Relaxed structures from a DFT study of interstitial Zn at the Sb core of the 90° Shockley partial in GaSb (F-43m)

They can include metastable forms and reference structures, such as a clean host or a free molecule. Learned potentials proposed many of the starting structures, and made any amorphous part.

The defect in the dipole's cell (Ga288Sb288Zn, charge +2), relaxed in r2SCAN:
577
Lattice="21.2393 -21.3152 0.0118 23.7565 21.3152 -0.032 0 0 17.3492" pbc="T T T"
Sb 22.119 -18.203 0.01
Ga 24.597 -17.305 0.011
Sb 16.972 -14.636 0.007
Sb 24.483 -14.649 0.008
Ga 19.481 -13.749 0.011
Ga 26.951 -13.717 0.003
Sb 11.89 -11.075 0.016
Sb 19.438 -11.088 0.008
Sb 26.916 -11.075 0.002
Ga 21.945 -10.212 0.006
Sb 21.969 -7.554 0.009
Sb 29.424 -7.566 0.001
Ga 24.473 -6.674 0.007
Ga 31.918 -6.709 0.019
Ga 9.308 -6.616 0.015
Ga 16.982 -6.642 0.001
Sb 31.967 -4.058 0.032
Sb 17.1 -3.981 -0.004
Sb 24.576 -4.019 0.009
Sb 9.216 -3.949 0.016
Ga 4.151 -3.1 0.015
Ga 19.649 -3.109 0.004
Ga 27.075 -3.136 0.008
Sb 19.997 -0.461 0.004
Sb 27.413 -0.503 -0.01
Ga 1.229 0.453 0.028
Ga 22.507 0.455 -0.012
Sb 22.852 3.102 0.001
Sb 38.357 3.054 0.002
Sb 15.521 3.229 0.002
Ga 25.376 4.007 0.002
Ga 40.85 4.02 -0.015
Ga 17.999 4.052 0.002
Sb 18.072 6.685 0.007
Sb 25.505 6.666 -0.001
Sb 33.116 6.66 0.023
Ga 28.026 7.549 0.002
Ga 20.556 7.562 -0.002
Ga 35.649 7.551 -0.01
Sb 13.124 10.179 -0.015
Sb 20.579 10.21 0.001
Sb 28.067 10.215 -0.002
Ga 15.613 11.035 0.027
Ga 23.067 11.107 -0.008
Ga 30.582 11.106 0.01
Sb 23.027 13.765 -0.013
Sb 30.558 13.777 -0.007
Ga 18.058 14.567 -0.017
Ga 25.52 14.657 -0.015
Sb 25.41 17.317 -0.022
Ga 20.409 18.178 -0.021
Sb 3.77 -0.443 0.094
Ga 8.594 0.436 0.08
Ga 33.086 3.98 0.112
Sb 15.587 13.67 0.068
Ga 34.465 -3.266 0.179
Ga 14.946 0.67 0.333
Sb 34.973 -0.68 0.661
Ga 12.656 0.661 1.339
Sb 37.611 -0.659 1.902
Sb 13.227 -3.857 2.006
Sb 11.876 3.151 2.028
Sb 30.625 -11.101 2.149
Ga 13.173 -6.548 2.095
Ga 15.853 -3.046 2.145
Sb 31.059 -0.495 2.119
Ga 26.2 0.454 2.144
Ga 42.516 0.472 2.134
Ga 7.033 4.058 2.121
Ga 14.291 4.14 2.135
Ga 9.418 7.586 2.103
Sb 21.656 17.288 2.147
Ga 24.125 18.194 2.144
Sb 18.389 -18.192 2.174
Ga 20.878 -17.29 2.179
Sb 20.748 -14.638 2.176
Sb 28.185 -14.619 2.154
Ga 15.658 -13.791 2.177
Ga 23.241 -13.754 2.173
Sb 15.65 -11.102 2.169
Sb 23.196 -11.099 2.172
Ga 33.127 -10.292 2.163
Ga 10.623 -10.158 2.191
Ga 18.172 -10.207 2.18
Ga 25.686 -10.205 2.175
Sb 33.113 -7.666 2.168
Sb 25.709 -7.553 2.173
Sb 10.635 -7.46 2.179
Sb 18.206 -7.534 2.187
Ga 20.732 -6.661 2.181
Ga 28.205 -6.679 2.168
Sb 5.457 -3.963 2.192
Sb 20.853 -3.997 2.19
Sb 28.293 -4.025 2.169
Ga 38.001 -3.272 2.159
Ga 30.785 -3.153 2.196
Ga 23.377 -3.101 2.178
Ga 7.967 -3.021 2.227
Sb 16.402 -0.429 2.245
Sb 23.671 -0.446 2.177
Ga 18.894 0.446 2.206
Ga 5.079 0.461 2.246
Sb 4.594 3.105 2.169
Sb 19.151 3.101 2.175
Sb 26.617 3.094 2.163
Ga 29.193 3.946 2.186
Ga 36.937 3.865 2.16
Ga 21.646 3.998 2.174
Sb 29.303 6.628 2.154
Sb 36.887 6.575 2.151
Sb 21.769 6.655 2.168
Sb 14.352 6.752 2.172
Ga 31.84 7.519 2.208
Ga 16.851 7.551 2.177
Ga 24.267 7.559 2.167
Sb 16.857 10.185 2.19
Sb 24.309 10.22 2.164
Sb 31.866 10.212 2.179
Ga 19.335 11.08 2.17
Ga 26.813 11.116 2.163
Sb 19.294 13.729 2.167
Sb 26.791 13.781 2.158
Ga 21.769 14.632 2.158
Ga 29.298 14.685 2.165
Sb 23.778 20.854 2.154
Ga 35.588 -6.818 2.271
Sb 34.295 3.001 2.297
Sb 35.558 -4.186 2.367
Sb 7.667 -0.358 2.413
Ga 33.517 0.434 2.571
Sb 12.666 -0.377 3.871
Ga 12.072 -2.975 4.226
Sb 41.227 -0.465 4.236
Ga 38.651 0.45 4.184
Ga 10.677 4.101 4.228
Sb 22.125 -18.2 4.347
Ga 24.603 -17.301 4.349
Sb 24.476 -14.652 4.343
Sb 16.969 -14.648 4.339
Ga 19.479 -13.758 4.342
Ga 26.957 -13.767 4.338
Sb 19.444 -11.097 4.341
Sb 26.903 -11.121 4.338
Ga 29.387 -10.257 4.324
Ga 14.392 -10.158 4.327
Ga 21.951 -10.215 4.34
Sb 21.984 -7.555 4.341
Sb 29.378 -7.625 4.335
Sb 14.408 -7.464 4.302
Ga 31.879 -6.853 4.336
Ga 24.486 -6.66 4.339
Sb 31.875 -4.237 4.333
Sb 24.602 -4.003 4.339
Ga 4.12 -3.113 4.348
Ga 27.107 -3.114 4.335
Sb 3.756 -0.454 4.35
Sb 27.368 -0.459 4.32
Ga 29.862 0.428 4.26
Ga 1.248 0.462 4.325
Sb 15.44 3.101 4.281
Sb 22.864 3.103 4.341
Sb 38.321 3.095 4.311
Sb 8.203 3.226 4.322
Ga 17.928 3.979 4.337
Ga 25.39 4.006 4.337
Ga 40.843 4.007 4.301
Sb 18.042 6.633 4.343
Sb 10.654 6.732 4.258
Sb 25.519 6.67 4.33
Ga 20.531 7.528 4.335
Ga 35.629 7.511 4.33
Ga 13.13 7.593 4.34
Ga 28.044 7.554 4.32
Sb 13.118 10.217 4.343
Sb 20.566 10.182 4.333
Sb 28.092 10.232 4.323
Ga 23.053 11.089 4.333
Ga 30.611 11.151 4.336
Sb 23.017 13.748 4.327
Sb 30.621 13.84 4.327
Ga 18.055 14.592 4.342
Ga 25.507 14.643 4.322
Sb 25.39 17.301 4.314
Ga 20.409 18.197 4.307
Sb 11.881 -11.104 4.351
Ga 16.953 -6.609 4.353
Ga 9.389 -6.498 4.356
Sb 39.216 -4.073 4.352
Sb 17.04 -3.936 4.365
Sb 9.411 -3.787 4.357
Ga 19.611 -3.089 4.355
Sb 19.964 -0.439 4.434
Ga 15.149 0.431 4.395
Ga 22.504 0.454 4.383
Sb 30.441 3.045 4.367
Sb 33.094 6.594 4.4
Ga 15.621 11.026 4.365
Sb 15.603 13.655 4.401
Ga 34.285 -3.287 4.531
Ga 33.061 3.896 4.466
Ga 8.783 0.659 4.68
Sb 33.789 -0.691 5.042
Ga 11.066 0.646 5.692
Sb 31.151 -0.679 6.274
Sb 37.668 -0.506 6.417
Ga 42.489 0.457 6.411
Sb 11.825 3.134 6.376
Ga 9.428 7.573 6.446
Sb 18.361 -18.203 6.507
Ga 20.858 -17.304 6.513
Sb 20.736 -14.647 6.515
Sb 28.184 -14.611 6.523
Ga 23.232 -13.766 6.514
Ga 15.703 -13.74 6.506
Sb 15.673 -11.069 6.492
Sb 23.186 -11.108 6.513
Sb 30.629 -11.105 6.491
Ga 33.118 -10.255 6.523
Ga 10.623 -10.166 6.519
Ga 18.193 -10.195 6.507
Ga 25.676 -10.22 6.504
Sb 25.694 -7.569 6.51
Sb 33.108 -7.628 6.532
Sb 10.634 -7.469 6.52
Sb 18.227 -7.531 6.504
Ga 20.75 -6.657 6.508
Ga 28.188 -6.714 6.506
Ga 13.168 -6.553 6.491
Sb 28.251 -4.07 6.511
Sb 5.43 -3.994 6.507
Sb 20.875 -3.998 6.507
Sb 13.214 -3.86 6.479
Ga 30.742 -3.279 6.487
Ga 37.961 -3.172 6.499
Ga 23.401 -3.102 6.511
Ga 7.929 -3.046 6.505
Sb 23.742 -0.453 6.525
Ga 26.252 0.471 6.511
Sb 4.594 3.119 6.507
Sb 19.126 3.089 6.513
Sb 26.618 3.115 6.511
Ga 14.309 4.002 6.467
Ga 21.636 3.986 6.505
Ga 29.167 4.005 6.494
Ga 37.041 3.99 6.517
Ga 7.045 4.069 6.518
Sb 21.762 6.648 6.505
Sb 14.331 6.652 6.489
Sb 29.284 6.669 6.502
Sb 36.951 6.659 6.496
Ga 16.821 7.516 6.51
Ga 24.266 7.545 6.5
Ga 31.82 7.547 6.535
Sb 16.847 10.157 6.527
Sb 24.306 10.207 6.499
Sb 31.861 10.229 6.511
Ga 19.33 11.053 6.5
Ga 26.811 11.096 6.491
Sb 19.302 13.701 6.493
Sb 26.78 13.761 6.488
Ga 21.767 14.64 6.491
Ga 29.284 14.66 6.488
Sb 21.66 17.301 6.479
Ga 24.132 18.207 6.481
Sb 23.798 20.87 6.459
Ga 35.596 -6.806 6.574
Sb 35.564 -4.174 6.635
Ga 15.806 -3.009 6.556
Sb 7.335 -0.43 6.612
Ga 18.66 0.45 6.592
Ga 4.856 0.459 6.554
Sb 34.524 3.057 6.63
Sb 16.062 -0.349 6.74
Ga 35.236 0.479 6.92
Sb 11.062 -0.41 8.205
Ga 38.899 0.431 8.543
Sb 14.444 -7.511 8.638
Sb 39.216 -4.106 8.639
Ga 11.72 -3.004 8.552
Sb 27.549 -0.459 8.61
Sb 41.385 -0.469 8.617
Ga 30.138 0.444 8.554
Sb 30.481 3.088 8.627
Ga 10.691 4.084 8.56
Sb 10.645 6.712 8.614
Ga 20.409 18.18 8.648
Sb 22.122 -18.203 8.682
Ga 24.599 -17.305 8.684
Sb 16.973 -14.635 8.68
Sb 24.484 -14.648 8.682
Ga 19.482 -13.746 8.685
Ga 26.952 -13.716 8.678
Sb 11.883 -11.091 8.691
Sb 19.442 -11.083 8.683
Sb 26.917 -11.075 8.677
Ga 14.405 -10.189 8.665
Ga 21.95 -10.204 8.681
Ga 29.41 -10.211 8.659
Sb 29.425 -7.566 8.675
Sb 21.982 -7.543 8.683
Ga 24.49 -6.656 8.681
Ga 31.918 -6.706 8.696
Ga 9.307 -6.616 8.687
Ga 16.981 -6.644 8.675
Sb 31.964 -4.055 8.7
Sb 17.102 -3.982 8.671
Sb 24.611 -3.994 8.684
Sb 9.216 -3.949 8.69
Ga 4.151 -3.099 8.689
Ga 19.652 -3.108 8.68
Ga 27.123 -3.102 8.681
Sb 20.002 -0.46 8.68
Ga 1.229 0.453 8.701
Ga 22.516 0.455 8.667
Sb 8.266 3.113 8.659
Sb 22.859 3.102 8.677
Sb 38.354 3.061 8.668
Sb 15.521 3.23 8.677
Ga 33.08 3.916 8.736
Ga 25.385 4.008 8.679
Ga 40.848 4.02 8.657
Ga 17.998 4.054 8.679
Sb 33.102 6.61 8.69
Sb 18.071 6.686 8.681
Sb 25.506 6.667 8.675
Ga 35.631 7.529 8.662
Ga 13.133 7.552 8.653
Ga 20.556 7.563 8.673
Ga 28.025 7.553 8.67
Sb 13.123 10.18 8.662
Sb 20.579 10.21 8.675
Sb 28.067 10.218 8.668
Ga 15.614 11.03 8.693
Ga 23.067 11.107 8.666
Ga 30.582 11.108 8.678
Sb 15.59 13.665 8.726
Sb 23.027 13.765 8.661
Sb 30.557 13.779 8.665
Ga 18.059 14.567 8.653
Ga 25.52 14.657 8.658
Sb 25.41 17.317 8.65
Sb 3.77 -0.443 8.768
Ga 8.594 0.436 8.754
Ga 34.466 -3.268 8.852
Ga 14.943 0.671 9.01
Sb 34.985 -0.685 9.344
Ga 12.654 0.662 10.014
Sb 37.622 -0.666 10.581
Sb 13.227 -3.855 10.679
Sb 11.874 3.152 10.703
Sb 18.395 -18.192 10.841
Ga 20.883 -17.289 10.85
Sb 20.751 -14.636 10.849
Sb 28.185 -14.618 10.829
Ga 15.661 -13.788 10.849
Ga 23.243 -13.751 10.847
Sb 15.652 -11.1 10.843
Sb 23.199 -11.095 10.846
Sb 30.624 -11.1 10.824
Ga 33.125 -10.287 10.839
Ga 25.689 -10.2 10.848
Sb 33.111 -7.661 10.847
Sb 25.715 -7.548 10.849
Ga 28.21 -6.672 10.842
Ga 13.174 -6.545 10.768
Sb 28.31 -4.015 10.85
Ga 38.019 -3.279 10.827
Ga 23.392 -3.095 10.85
Ga 15.853 -3.044 10.817
Sb 31.114 -0.488 10.806
Sb 23.721 -0.443 10.832
Ga 26.274 0.454 10.782
Ga 42.516 0.472 10.803
Sb 4.594 3.105 10.844
Sb 19.153 3.103 10.849
Sb 26.644 3.101 10.837
Ga 36.945 3.868 10.828
Ga 21.649 4 10.847
Ga 29.211 3.984 10.808
Ga 7.033 4.058 10.796
Ga 14.29 4.141 10.81
Sb 36.891 6.577 10.822
Sb 21.769 6.656 10.843
Sb 29.302 6.658 10.832
Sb 14.351 6.752 10.847
Ga 9.417 7.586 10.779
Ga 24.267 7.56 10.843
Sb 24.309 10.221 10.839
Sb 31.868 10.221 10.845
Ga 19.335 11.081 10.843
Ga 26.812 11.118 10.835
Sb 19.294 13.728 10.838
Sb 26.79 13.783 10.831
Ga 21.769 14.633 10.831
Ga 29.298 14.686 10.838
Sb 21.655 17.288 10.818
Ga 24.125 18.194 10.817
Sb 23.778 20.854 10.826
Ga 10.626 -10.153 10.861
Ga 18.175 -10.204 10.853
Sb 10.636 -7.456 10.851
Sb 18.211 -7.53 10.861
Ga 35.596 -6.844 10.933
Ga 20.738 -6.657 10.854
Sb 5.456 -3.962 10.866
Sb 20.864 -3.992 10.862
Ga 30.806 -3.148 10.877
Ga 7.966 -3.021 10.901
Sb 16.402 -0.427 10.918
Ga 18.894 0.448 10.878
Ga 5.079 0.461 10.92
Sb 34.307 3.006 10.947
Ga 31.842 7.531 10.86
Ga 16.85 7.554 10.851
Sb 16.856 10.187 10.862
Sb 35.588 -4.22 11.012
Sb 7.667 -0.358 11.087
Ga 33.576 0.435 11.28
Sb 12.666 -0.376 12.546
Ga 12.072 -2.973 12.9
Sb 41.235 -0.467 12.91
Ga 29.845 0.437 12.916
Ga 38.662 0.443 12.858
Ga 10.676 4.102 12.903
Sb 10.653 6.732 12.934
Sb 22.126 -18.2 13.02
Ga 24.603 -17.301 13.024
Sb 24.477 -14.651 13.017
Sb 16.974 -14.646 13.011
Ga 19.483 -13.756 13.015
Ga 26.957 -13.765 13.013
Sb 11.889 -11.084 13.024
Sb 19.446 -11.095 13.015
Sb 26.905 -11.117 13.012
Ga 21.953 -10.214 13.015
Ga 29.388 -10.25 12.999
Ga 14.4 -10.146 13.001
Sb 21.985 -7.555 13.015
Sb 29.381 -7.615 13.012
Sb 14.413 -7.455 12.975
Ga 31.878 -6.834 13.015
Ga 24.486 -6.661 13.015
Ga 16.958 -6.604 13.026
Ga 9.389 -6.496 13.029
Sb 31.91 -4.214 13.017
Sb 39.222 -4.08 13.026
Sb 24.604 -4.006 13.015
Sb 17.044 -3.932 13.036
Sb 9.411 -3.784 13.031
Ga 4.119 -3.114 13.023
Ga 19.615 -3.085 13.024
Ga 27.109 -3.123 13.016
Sb 3.755 -0.454 13.024
Sb 27.365 -0.471 12.994
Ga 1.246 0.462 12.999
Ga 22.524 0.452 13.035
Sb 15.441 3.102 12.955
Sb 22.871 3.103 13.011
Sb 30.44 3.071 13.039
Sb 38.342 3.091 12.969
Sb 8.202 3.226 12.998
Ga 17.928 3.982 13.01
Ga 25.399 4.003 13.006
Ga 40.86 4.009 12.971
Sb 18.04 6.636 13.018
Sb 25.522 6.669 13.005
Ga 20.53 7.53 13.009
Ga 35.648 7.537 12.997
Ga 13.13 7.594 13.014
Ga 28.041 7.568 12.997
Sb 13.117 10.218 13.017
Sb 20.565 10.183 13.007
Sb 28.091 10.242 12.998
Ga 15.622 11.023 13.04
Ga 23.052 11.091 13.007
Ga 30.611 11.154 13.007
Sb 23.015 13.75 13.001
Sb 30.621 13.842 12.999
Ga 18.058 14.587 13.015
Ga 25.507 14.642 12.998
Sb 25.388 17.301 12.989
Ga 20.413 18.196 12.982
Sb 19.977 -0.438 13.097
Ga 15.149 0.431 13.068
Ga 33.101 3.974 13.097
Sb 33.105 6.657 13.063
Sb 15.606 13.65 13.076
Ga 34.357 -3.332 13.182
Ga 8.783 0.658 13.354
Sb 33.86 -0.77 13.667
Ga 11.066 0.646 14.367
Sb 31.161 -0.609 14.969
Sb 37.688 -0.519 15.092
Ga 42.491 0.455 15.088
Sb 11.825 3.134 15.051
Ga 14.309 4.002 15.141
Ga 9.427 7.574 15.121
Sb 23.799 20.869 15.134
Sb 18.362 -18.204 15.183
Ga 20.859 -17.304 15.188
Sb 20.737 -14.647 15.189
Sb 28.184 -14.61 15.197
Ga 23.233 -13.765 15.189
Ga 15.719 -13.728 15.18
Sb 15.679 -11.059 15.166
Sb 23.187 -11.107 15.187
Sb 30.629 -11.104 15.165
Ga 33.117 -10.254 15.197
Ga 10.625 -10.158 15.193
Ga 18.198 -10.19 15.181
Ga 25.678 -10.217 15.179
Sb 25.696 -7.566 15.186
Sb 33.11 -7.627 15.205
Sb 10.635 -7.463 15.194
Sb 18.227 -7.528 15.177
Ga 20.749 -6.657 15.181
Ga 28.191 -6.702 15.183
Ga 13.17 -6.549 15.165
Sb 28.266 -4.054 15.195
Sb 5.43 -3.995 15.182
Sb 20.87 -3.998 15.178
Sb 13.216 -3.857 15.152
Ga 30.768 -3.256 15.172
Ga 37.973 -3.184 15.179
Ga 23.393 -3.103 15.181
Ga 7.929 -3.046 15.18
Ga 15.809 -3.007 15.228
Sb 23.73 -0.453 15.191
Ga 4.856 0.459 15.228
Ga 26.238 0.461 15.189
Zn 32.066 1.925 15.226
Sb 4.592 3.12 15.183
Sb 19.128 3.09 15.184
Sb 26.613 3.109 15.188
Ga 21.638 3.985 15.174
Ga 29.151 4.024 15.177
Ga 37.121 4.022 15.179
Ga 7.044 4.07 15.194
Sb 21.762 6.647 15.178
Sb 14.332 6.651 15.163
Sb 29.286 6.684 15.176
Sb 36.963 6.685 15.167
Ga 16.821 7.519 15.187
Ga 24.266 7.545 15.173
Ga 31.822 7.565 15.212
Sb 16.846 10.161 15.207
Sb 24.306 10.207 15.173
Sb 31.86 10.243 15.186
Ga 19.33 11.054 15.177
Ga 26.811 11.097 15.17
Sb 19.301 13.701 15.171
Sb 26.779 13.762 15.165
Ga 21.767 14.639 15.167
Ga 29.285 14.658 15.163
Sb 21.658 17.3 15.157
Ga 24.131 18.206 15.158
Ga 35.603 -6.819 15.255
Sb 35.58 -4.192 15.325
Sb 7.335 -0.43 15.287
Ga 18.668 0.45 15.257
Sb 34.556 3.087 15.32
Sb 16.067 -0.348 15.411
Ga 35.259 0.468 15.561
Sb 11.062 -0.411 16.88
Ga 11.721 -3.005 17.227
Ga 29.966 0.374 17.23
Ga 38.907 0.425 17.217
Ga 10.691 4.084 17.235
Ga 14.412 -10.181 17.34
Ga 29.41 -10.211 17.334
Sb 14.446 -7.505 17.313
Sb 39.213 -4.107 17.327
Sb 41.391 -0.471 17.297
Sb 8.266 3.112 17.333
Sb 30.481 3.062 17.295
Sb 10.645 6.712 17.287
Ga 13.133 7.551 17.326
